N₂H₄ adsorbed on CH₂CHCH₂-precovered Rh(211) with 2.8 CH₂CHCH₂ per nm², surface cell area 1.07 nm² | rev-vdW-DF2 (remark: this method missed its lab check on clean surfaces) | adsorption energy (negative if bound) -1.30 eV | change in adsorption energy from the clean surface (positive if weaker) 0.49 eV
SiH₂Cl₂ on clean tetragonal SrTiO₃(001) with an outermost SrO layer, intact molecule, surface coverage 0.83 nm^-2 | rev-vdW-DF2//r²SCAN+rVV10 (remark: not checked against measurements; the real surface's reconstruction is left out; a bond of the surface opens) | adsorption energy (negative if bound) -2.77 eV
SiF₄ adsorbed on CsCl-type RuSi(110), Ru/Si termination, F precoverage 12.3 nm⁻², surface cell area 0.97 nm² | rev-vdW-DF2 (remark: this method missed its lab check on clean surfaces; the surface itself rearranges; the layer rearranges into a lower form than its reference; an adsorbed state may be short-lived; the layer has a lower arrangement that the search missed; may include a further rebuilding of the surface) | adsorption energy (negative if bound) -0.36 eV | change in adsorption energy from the clean surface (positive if weaker) -0.16 eV
CF2 adsorbed on bare Si(111), with adatoms and rest atoms (2×2), coverage 0.65 per nm², intact | RPBE-D3//r²SCAN+rVV10 (remark: the same calculation in r2SCAN+rVV10 missed its lab check; the gap nearly closes, so it's sensitive to the cell and method; at best metastable, as a reacted form is lower in r2SCAN+rVV10) | adsorption energy (negative if bound) -1.48 eV
Ir(C2H4)2(acac) adsorbed on Ir(111) precovered with 2.5 acac per nm², 1.61 nm² cell, acac: acetylacetonate | rev-vdW-DF2 (remark: this method missed its lab check on clean surfaces) | adsorption energy (negative if bound) -0.90 eV
Mo(CO)₆ on Si-terminated tetragonal MoSi₂(112) with 4.8 preadsorbed H atoms per nm², surface cell area 1.65 nm² | optB88-vdW//rev-vdW-DF2 (remark: the same calculation in rev-vdW-DF2 missed its lab check on clean surfaces) | adsorption energy (negative if bound) -0.62 eV
SiH₃Cl on Ni/Si-terminated NiSi(111) with preadsorbed Cp (1.9 nm⁻²), surface cell area 1.54 nm² | optB88-vdW//rev-vdW-DF2 (remark: the same calculation in rev-vdW-DF2 missed its lab check on clean surfaces; an adsorbed state may be short-lived) | adsorption energy (negative if bound) -0.45 eV
Si₂H₆/Si-terminated Mo₃Si(110) with an F precoverage of 17.7 nm⁻², surface cell area 1.35 nm² | r²SCAN+rVV10//rev-vdW-DF2 (remark: the same calculation in rev-vdW-DF2 missed its lab check on clean surfaces; the surface itself rearranges; it may split as it lands) | adsorption energy (negative if bound) -0.28 eV
Al(N(CH3)2)2(CH3) adsorbed on Al-terminated D023-ZrAl3(110) | r²SCAN+rVV10//rev-vdW-DF2 (remark: the same calculation in rev-vdW-DF2 missed its lab check) | adsorption energy (negative if bound) -3.01 eV | formation energy (against Al(s), CH4(g), NH3(g) and H2(g)) 1.46 eV
PtF₄ on Si-terminated PtSi(011) (cell axes b < a < c) pre-covered with 12.7 Pt/nm², surface cell area 1.58 nm² | RPBE//rev-vdW-DF2 (remark: the same calculation in rev-vdW-DF2 missed its lab check on clean surfaces; the surface itself rearranges; the layer rearranges into a lower form than its reference; an adsorbed state may be short-lived; the layer is metastable) | adsorption energy (negative if bound) -2.56 eV | change in adsorption energy from the clean surface (positive if weaker) 1.92 eV
SiH₂I₂ on Si-terminated tetragonal WSi₂(112) with 14.5 preadsorbed F atoms per nm², surface cell area 1.24 nm² | rev-vdW-DF2 (remark: this method missed its lab check on clean surfaces; the surface itself rearranges; the layer rearranges into a lower form than its reference; may include a further rebuilding of the surface) | adsorption energy (negative if bound) -0.49 eV | change in adsorption energy from the clean surface (positive if weaker) 0.14 eV
AlI3 adsorbed on Al/Rh-terminated RhAl(110) precovered with 4.9 I per nm², 1.01 nm² cell | RPBE//rev-vdW-DF2 (remark: the same calculation in rev-vdW-DF2 missed its lab check on clean surfaces; an adsorbed state may be short-lived) | adsorption energy (negative if bound) 1.40 eV
Co(Me-amd)2 adsorbed on Co/Si-terminated CoSi(100) precovered with 6.4 Cl per nm², 1.56 nm² cell, Me-amd: N,N'-dimethylacetamidinate | rev-vdW-DF2 (remark: this method missed its lab check on clean surfaces) | adsorption energy (negative if bound) -2.84 eV | change in adsorption energy from the clean surface (positive if weaker) 2.02 eV
MeOH adsorbed on GaN(10-10), with one OH on each top Ga and one H on each top N, coverage 1.01 per nm², intact | HSE06-D3//r²SCAN+rVV10 (remark: not checked against measurements) | adsorption energy (negative if bound) -0.72 eV
clean AlN(10-10) with adsorbed TaCl₅, intact molecule, surface coverage 1.08 nm^-2 | HSE06-D3//r²SCAN+rVV10 (remark: not checked against measurements; partly dissociated, with a bond stretched by over 18%; at best metastable, as a reacted form is lower in r2SCAN+rVV10) | adsorption energy (negative if bound) -6.18 eV
clean GaAs(110) with adsorbed N₂H₄, intact molecule, surface coverage 0.74 nm^-2 | ωB97M-V//r²SCAN+rVV10 (remark: the same calculation in r2SCAN+rVV10 missed its lab check) | adsorption energy (negative if bound) -1.43 eV
AlH(CH3)2 adsorbed on Al-terminated θ-CuAl2(001) precovered with 2.2 Me-amd per nm², 1.83 nm² cell, Me-amd: N,N'-dimethylacetamidinate | r²SCAN+rVV10//rev-vdW-DF2 (remark: the same calculation in rev-vdW-DF2 missed its lab check on clean surfaces; the layer has a lower arrangement that the search missed) | adsorption energy (negative if bound) -2.22 eV
clean MgO(100) with adsorbed CHF₃, intact molecule, surface coverage 0.71 nm^-2 | HSE06-D3//r²SCAN+rVV10 (remark: not checked against measurements) | adsorption energy (negative if bound) -0.33 eV
SF6 adsorbed on hydroxylated bixbyite Y2O3(111), with 3.1 bridging OH per nm², coverage 0.52 per nm², intact | r²SCAN+rVV10 (remark: not checked against measurements; at best metastable, as a reacted form is lower in r2SCAN+rVV10) | adsorption energy (negative if bound) -0.46 eV
CH₃CH₂I on ruthenium(0001) with a chd precoverage of 1.9 per nm², 1.59 nm² cell, chd: 1,3-cyclohexadiene | rev-vdW-DF2 (remark: this method missed its lab check on clean surfaces) | adsorption energy (negative if bound) -1.25 eV
Zr(NEtMe)4 adsorbed on bare InP(110), intact molecule, surface coverage 0.51 nm^-2 | ωB97M-V//r²SCAN+rVV10 (remark: the same calculation in r2SCAN+rVV10 missed its lab check) | adsorption energy (negative if bound) -2.34 eV
O3 adsorbed on β-Si3N4(0001) with 6.0 Si-H and 6.0 NH per nm², coverage 0.67 per nm², intact | RPBE-D3//r²SCAN+rVV10 (remark: not checked against measurements; the gap nearly closes, so it's sensitive to the cell and method; at best metastable, as a reacted form is lower in r2SCAN+rVV10) | adsorption energy (negative if bound) -0.50 eV
N₂O adsorbed at the a-HfO₂ surface with an F density of 6.7 per nm², intact molecule, surface coverage 0.84 nm^-2 | rev-vdW-DF2//r²SCAN+rVV10 (remark: not checked against measurements; one small patch, and a learned potential made the glass; the surface is metastable, as it has a lower form) | adsorption energy (negative if bound) -0.43 eV
N₂H₄ adsorbed on NH-precovered Mo(321) with 12.6 NH per nm², surface cell area 1.11 nm² | rev-vdW-DF2 (remark: this method missed its lab check on clean surfaces) | adsorption energy (negative if bound) -1.12 eV | change in adsorption energy from the clean surface (positive if weaker) 0.76 eV
HBr on fluorinated hexagonal La₂O₃(0001) exposing 15.0 F per 100 Å², intact molecule, surface coverage 0.83 nm^-2 | RPBE-D3//r²SCAN+rVV10 (remark: not checked against measurements; one of several forms of this termination; the surface is metastable, as it has a lower form; at best metastable, as a reacted form is lower in r2SCAN+rVV10) | adsorption energy (negative if bound) -0.27 eV
SiCl₄* on CH₂CHCH₂-precovered Ni-terminated δ-Ni₂Si(100) (cell axes ordered b < a < c, 2.9 CH₂CHCH₂ per nm²), surface cell area 1.05 nm² | r²SCAN+rVV10//rev-vdW-DF2 (remark: the same calculation in rev-vdW-DF2 missed its lab check on clean surfaces) | adsorption energy (negative if bound) -0.51 eV
SiCl₃CH₃(ads) on Ti₅Si₃(0001) with Si/Ti termination | RPBE//rev-vdW-DF2 (remark: the same calculation in rev-vdW-DF2 missed its lab check; the program warned about an electronic state) | adsorption energy (negative if bound) 0.14 eV | formation energy (against CH4(g), SiH4(g), HCl(g) and H2(g)) -1.82 eV
Si₂H₆ adsorbed at the bare TiN(111) surface terminated by Ti atoms, intact molecule, surface coverage 1.08 nm^-2 | rev-vdW-DF2 (remark: the same calculation in r2SCAN+rVV10 missed its lab check; at best metastable, as a reacted form is lower in r2SCAN+rVV10) | adsorption energy (negative if bound) -1.90 eV
MeOH adsorbed on bare rutile GeO2(110), coverage 0.93 per nm², intact | RPBE-D3//r²SCAN+rVV10 (remark: depends on the slab's thickness) | adsorption energy (negative if bound) -1.31 eV
acetic acid adsorbed on bare TiC(100), coverage 0.82 per nm², intact | vdW-DF2 (remark: the same calculation in r2SCAN+rVV10 missed its lab check) | adsorption energy (negative if bound) -0.83 eV
atomic Cl adsorbed on Si-terminated CoSi2(111) precovered with 3.4 acac per nm², 1.49 nm² cell, acac: acetylacetonate | RPBE//rev-vdW-DF2 (remark: the same calculation in rev-vdW-DF2 missed its lab check on clean surfaces; the surface itself rearranges; the layer has a lower arrangement that the search missed) | adsorption energy (negative if bound) -3.35 eV
CHCOH adsorbed on the Al/Cu-terminated (001) surface of η2-CuAl, indexed with b < c < a | optB88-vdW//rev-vdW-DF2 (remark: the same calculation in rev-vdW-DF2 missed its lab check) | adsorption energy (negative if bound) -2.74 eV | formation energy (against CH4(g), H2O(g) and H2(g)) 2.69 eV